SrSn2N2 in R-3m
functional: DFT (LDA)
remark: doubtful: it relaxed to a cell whose proportions differ from the given one's by over 8%; without LO-TO splitting
highest phonon wavenumber at q = 0 (without LO–TO splitting): 502 cm-1

Rb2LiTcO4 in I-4
functional: r2SCAN+D3(BJ)
remark: without LO-TO splitting
highest phonon wavenumber at q = 0 (without LO–TO splitting): 815 cm-1

Ca2AuCuP2 in P-6m2, No. 187
functional: SevenNet-0 (machine-learned potential)
remark: without LO-TO splitting
highest phonon wavenumber at q = 0 (without LO–TO splitting): 310 cm-1

Ti3ReNi2 in P4/mmm, No. 123, ε_[100] = +3%, uniaxial
functional: DFT-PBEsol
remark: without LO-TO splitting
highest phonon wavenumber at q = 0 (without LO–TO splitting): 311 cm-1

CdZn3Se3Te in Cm, No. 8, +3% strain along the [001] axis, no transverse cell relaxation
functional: MACE-MPA-0 (machine-learned potential)
remark: without LO-TO splitting
highest phonon wavenumber at q = 0 (without LO–TO splitting): 177 cm-1

Mg4Pt3AuGa2 in C2, No. 5, +1% (001) biaxial strain
functional: DFT-PBEsol
remark: without LO-TO splitting
highest phonon wavenumber at q = 0 (without LO–TO splitting): 285 cm-1

La2Zn3InAl4 in Amm2, No. 38
functional: DFT-PBEsol
remark: without LO-TO splitting
highest phonon wavenumber at q = 0 (without LO–TO splitting): 293 cm-1

Cu2CdSiO3Se in Cm, No. 8
functional: DFT-PBEsol
remark: without LO-TO splitting
highest phonon wavenumber at q = 0 (without LO–TO splitting): 870 cm-1